Formula, Space group, System, Functional, Remark, Result
Hf₃S₃Se₇Ta₂, P3m1, "point defect Cl_Se (site 4 of 7), 1 of 21 replaced", r²SCAN+SOC, doubtful: it includes the strain energy of another functional's geometry, substitution energy E_sub -0.48 eV
HgS₄SeZn₄, Cm, "point defect Vac_S⁰ (site 1 of 4), periodic cell with 30 atoms", HSE03, -, theoretical largest gap near EF 1.802 eV; theoretical gap between the highest occupied and lowest unoccupied levels 1.802 eV
AlPdRhZr, I-4m2, "(100) surface plane, t_film = 4.1 Å", AM05, -, work function Φ 3.18 eV
GaY₃, Cmmm, -, r²SCAN, -, Debye temperature from elastic constants 260.0 K
La₂O₆PdZn, R-3, "point defect Vac_La⁰, periodic cell with 30 atoms", PBEsol, -, net spin magnetic moment per cell 2.997 μB; maximum atom-resolved spin moment 0.392 μB
AuCuSi, F-43m, "Pt substituting for Cu, 1 in 8", r²SCAN+rVV10, -, electronic density of states near the Fermi level (within about 0.4 eV) 0.355 states/eV per atom
SiTi, Cmmm, "(100) surface plane, t_film = 9.0 Å", HSE06, -, electronic density of states near the Fermi level (within about 0.2 eV) 0.513 states/eV per atom
Ge₄Ta₃Zr₂, P2₁/c, "(100) surface plane, t_film = 13.0 Å", HSE06, doubtful: it includes the strain energy of another functional's geometry, surface energy 1.76 J/m^2